{"compound": "freestanding (011)-oriented Hf0.5Zr0.5O2 thin film 6 cation layers thick, cut from the ferroelectric orthorhombic Pca2_1 phase", "system": "polar axis c, Hf and Zr in alternate planes, with 1 × (OH⁻ added on the positive face and H⁺ added on the negative face) per 37 Å² cell", "method": "r2SCAN on r2SCAN+rVV10 geometries", "remark": "not checked against measurements; the bare film is only metastable", "E_ads per charge pair put on the faces of the bare film by taking up H2O (negative if favourable) [eV]": -3.099}
{"compound": "T-phase (P42/nmc) HfO2 (001) film with 6 layers of metal ions and vacuum on both sides", "system": "indexed on a 3.6 × 3.6 × 5.2 Å cell, with 1 HF taken up on each face per 25 Å² cell", "method": "r2SCAN+rVV10", "remark": "not checked against measurements; the film left that phase as it relaxed, and what it became depends on the search; the bare film is only metastable", "energy of adsorption on the initially bare film, per HF (negative when energetically favoured) [eV]": -2.882}
{"compound": "substrate-free ZrO2 film 6 cation layers thick, cut parallel to the (100) plane of the antipolar Pbca crystal", "system": "indexed on a 10.1 × 5.3 × 5.1 Å cell, with 2 NH3 taken up on each face per 27 Å² cell", "method": "PBEsol on r2SCAN+rVV10 geometries", "remark": "not checked against measurements; the bare film is only metastable", "energy of adsorption on the initially bare film, per NH3 (negative when energetically favoured) [eV]": -1.168}